Simulation summary

Sn(SO4)2·2H2O [P2_1/c, monoclinic] by r2SCAN+rVV10 → max. phonon frequency 3105 cm-1, highest long-wavelength LO phonon frequency ω_LO 3104 cm-1, first moment of the normalized phonon density of states 768 cm-1, Debye characteristic temperature from the first moment of the phonon spectrum 1474 K, maximum phonon gap width Δω_max 1276 cm-1, zero-point vibrational energy (ZPVE) 142.9 meV/atom
Ga2Se2S [Cc, monoclinic] by DFT (r2SCAN) → max. phonon frequency 367 cm-1, highest long-wavelength LO phonon frequency ω_LO 367 cm-1, first moment of the normalized phonon density of states 181 cm-1, Debye characteristic temperature from the first moment of the phonon spectrum 348 K, maximum phonon gap width Δω_max 15 cm-1, zero-point vibrational energy (ZPVE) 33.7 meV/atom
BaCr2S4 [Pmmn, orthorhombic] by DFT (r2SCAN) → max. phonon frequency 370 cm-1, first moment of the normalized phonon density of states 222 cm-1, Debye characteristic temperature from the first moment of the phonon spectrum 426 K, maximum phonon gap width Δω_max 0 cm-1, zero-point vibrational energy (ZPVE) 41.3 meV/atom, isochoric specific heat capacity (298 K) 0.424 J/g·K
petedunnite (CaZnSi2O6) [C2/c, monoclinic] by DFT (r2SCAN) → max. phonon frequency 1143 cm-1, highest long-wavelength LO phonon frequency ω_LO 1124 cm-1, first moment of the normalized phonon density of states 457 cm-1, Debye characteristic temperature from the first moment of the phonon spectrum 877 K, maximum phonon gap width Δω_max 156 cm-1, zero-point vibrational energy (ZPVE) 85.0 meV/atom
SrAu2Ge2 [I4/mmm, tetragonal] by DFT (r2SCAN) → max. phonon frequency 217 cm-1, first moment of the normalized phonon density of states 104 cm-1, Debye characteristic temperature from the first moment of the phonon spectrum 200 K, maximum phonon gap width Δω_max 40 cm-1, zero-point vibrational energy (ZPVE) 19.4 meV/atom, isochoric specific heat capacity (298 K) 0.194 J/g·K
Ag3AuSe2 [I4132] by DFT (r2SCAN) → max. phonon frequency 219 cm-1, highest long-wavelength LO phonon frequency ω_LO 214 cm-1, first moment of the normalized phonon density of states 91 cm-1, Debye characteristic temperature from the first moment of the phonon spectrum 175 K, maximum phonon gap width Δω_max 27 cm-1, zero-point vibrational energy (ZPVE) 16.9 meV/atom
YNiPb [Pnma, orthorhombic] by DFT (r2SCAN) → max. phonon frequency 191 cm-1, first moment of the normalized phonon density of states 120 cm-1, Debye characteristic temperature from the first moment of the phonon spectrum 229 K, maximum phonon gap width Δω_max 0 cm-1, zero-point vibrational energy (ZPVE) 22.2 meV/atom, isochoric specific heat capacity (298 K) 0.204 J/g·K
Ba4Te3Se [Pmmm, orthorhombic] by r2SCAN+rVV10 → max. phonon frequency 151 cm-1, highest long-wavelength LO phonon frequency ω_LO 151 cm-1, first moment of the normalized phonon density of states 85 cm-1, Debye characteristic temperature from the first moment of the phonon spectrum 163 K, maximum phonon gap width Δω_max 0 cm-1, zero-point vibrational energy (ZPVE) 15.8 meV/atom
MgAl2Te2Se2 [P1, triclinic] by r2SCAN+rVV10 → max. phonon frequency 380 cm-1, highest long-wavelength LO phonon frequency ω_LO 379 cm-1, first moment of the normalized phonon density of states 188 cm-1, Debye characteristic temperature from the first moment of the phonon spectrum 360 K, maximum phonon gap width Δω_max 59 cm-1, zero-point vibrational energy (ZPVE) 34.9 meV/atom
WTeSe [P-3m1, trigonal] by r2SCAN+rVV10 → max. phonon frequency 298 cm-1, first moment of the normalized phonon density of states 166 cm-1, Debye characteristic temperature from the first moment of the phonon spectrum 318 K, maximum phonon gap width Δω_max 0 cm-1, zero-point vibrational energy (ZPVE) 30.8 meV/atom, isochoric specific heat capacity (298 K) 0.181 J/g·K
AgMg2GaS4 [I-42m, tetragonal] by DFT (r2SCAN) → max. phonon frequency 410 cm-1, highest long-wavelength LO phonon frequency ω_LO 410 cm-1, first moment of the normalized phonon density of states 222 cm-1, Debye characteristic temperature from the first moment of the phonon spectrum 426 K, maximum phonon gap width Δω_max 0 cm-1, zero-point vibrational energy (ZPVE) 41.3 meV/atom
Ba4MnSn3O12 [Im-3m] by r2SCAN+U → max. phonon frequency 766 cm-1, first moment of the normalized phonon density of states 296 cm-1, Debye characteristic temperature from the first moment of the phonon spectrum 567 K, maximum phonon gap width Δω_max 11 cm-1, zero-point vibrational energy (ZPVE) 55.0 meV/atom, isochoric specific heat capacity (298 K) 0.357 J/g·K
Ti3O3N2 [Cm, monoclinic] by DFT (r2SCAN) → max. phonon frequency 864 cm-1, highest long-wavelength LO phonon frequency ω_LO 864 cm-1, first moment of the normalized phonon density of states 408 cm-1, Debye characteristic temperature from the first moment of the phonon spectrum 782 K, maximum phonon gap width Δω_max 0 cm-1, zero-point vibrational energy (ZPVE) 75.8 meV/atom
Mg2BN2Cl [Pbca, orthorhombic] by DFT (r2SCAN) → max. phonon frequency 1819 cm-1, highest long-wavelength LO phonon frequency ω_LO 1819 cm-1, first moment of the normalized phonon density of states 447 cm-1, Debye characteristic temperature from the first moment of the phonon spectrum 858 K, maximum phonon gap width Δω_max 672 cm-1, zero-point vibrational energy (ZPVE) 83.2 meV/atom
HfV4S8 [P6_3/mmc, hexagonal] by DFT (r2SCAN) → max. phonon frequency 446 cm-1, first moment of the normalized phonon density of states 265 cm-1, Debye characteristic temperature from the first moment of the phonon spectrum 509 K, maximum phonon gap width Δω_max 0 cm-1, zero-point vibrational energy (ZPVE) 49.3 meV/atom, isochoric specific heat capacity (298 K) 0.438 J/g·K
CaCu2Ge2 [I4/mmm, tetragonal] by DFT (r2SCAN) → max. phonon frequency 248 cm-1, first moment of the normalized phonon density of states 156 cm-1, Debye characteristic temperature from the first moment of the phonon spectrum 300 K, maximum phonon gap width Δω_max 0 cm-1, zero-point vibrational energy (ZPVE) 29.0 meV/atom, isochoric specific heat capacity (298 K) 0.379 J/g·K
CdSe [Fm-3m] by DFT (r2SCAN) (remark: has imaginary modes; may be too low, without LO-TO splitting) → max. phonon frequency 166 cm-1
Gd2OS2 [P2_1/c, monoclinic] by DFT (r2SCAN) → max. phonon frequency 501 cm-1, first moment of the normalized phonon density of states 217 cm-1, Debye characteristic temperature from the first moment of the phonon spectrum 417 K, maximum phonon gap width Δω_max 58 cm-1, zero-point vibrational energy (ZPVE) 40.4 meV/atom, isochoric specific heat capacity (298 K) 0.283 J/g·K
Heusler Zr2TiAl by DFT (r2SCAN) → max. phonon frequency 278 cm-1, first moment of the normalized phonon density of states 172 cm-1, Debye characteristic temperature from the first moment of the phonon spectrum 330 K, maximum phonon gap width Δω_max 65 cm-1, zero-point vibrational energy (ZPVE) 32.0 meV/atom, isochoric specific heat capacity (298 K) 0.363 J/g·K
η-Nb3Fe3N [Fd-3m] by DFT (r2SCAN) → max. phonon frequency 568 cm-1, first moment of the normalized phonon density of states 248 cm-1, Debye characteristic temperature from the first moment of the phonon spectrum 475 K, maximum phonon gap width Δω_max 221 cm-1, zero-point vibrational energy (ZPVE) 46.1 meV/atom, isochoric specific heat capacity (298 K) 0.331 J/g·K
Fe6O7F5 [C2, monoclinic] by r2SCAN+U → max. phonon frequency 740 cm-1, highest long-wavelength LO phonon frequency ω_LO 738 cm-1, first moment of the normalized phonon density of states 340 cm-1, Debye characteristic temperature from the first moment of the phonon spectrum 652 K, maximum phonon gap width Δω_max 0 cm-1, zero-point vibrational energy (ZPVE) 63.2 meV/atom
Sr7Nb6O21 [R-3] by DFT (r2SCAN) (remark: has imaginary modes; may be too low, without LO-TO splitting) → max. phonon frequency 834 cm-1
SrCa5S6 [C2/m, monoclinic] by DFT (r2SCAN) → max. phonon frequency 341 cm-1, highest long-wavelength LO phonon frequency ω_LO 341 cm-1, first moment of the normalized phonon density of states 193 cm-1, Debye characteristic temperature from the first moment of the phonon spectrum 370 K, maximum phonon gap width Δω_max 0 cm-1, zero-point vibrational energy (ZPVE) 35.9 meV/atom
MgNiP2O7 [C2, monoclinic] by r2SCAN+U → max. phonon frequency 1234 cm-1, highest long-wavelength LO phonon frequency ω_LO 1233 cm-1, first moment of the normalized phonon density of states 501 cm-1, Debye characteristic temperature from the first moment of the phonon spectrum 961 K, maximum phonon gap width Δω_max 200 cm-1, zero-point vibrational energy (ZPVE) 93.2 meV/atom